Calculated properties

A statistically disordered mixed crystal of AgRh0.767Ga0.233O2 (space group No. 166) was studied in DFT-HSE06, where its calculated Eg equals 2.5 eV.

Within DFT-HSE06, a statistically disordered mixed crystal of Cu2ZnGeS3Se (space group No. 121) is found to have a calculated Eg of 1.4 eV.

Within r2SCAN+U, Fe(SeO3)F (space group P21/c) is found to have a calculated Eg of 2.8 eV.

Within DFT-HSE06, a statistically disordered mixed crystal of Al0.117In0.883N (space group No. 186) is found to have a calculated Eg of 1.1 eV.

Within DFT-HSE06, a statistically disordered mixed crystal of In0.511Ga0.489Sb (space group No. 216) is found to have a calculated Eg of 0.5 eV.

CaLaBiFeO6 (space group Pc) was studied in r2SCAN+U, where its calculated Eg equals 0.0 eV.

A random alloy of Cu2HgSiSe3.583S0.417 (space group Pmn21) was studied in DFT-HSE06, where its calculated Eg equals 1.1 eV.

BaAl2Sb2O7 (space group No. 155) was studied in DFT-r2SCAN, where its calculated Eg equals 3.8 eV.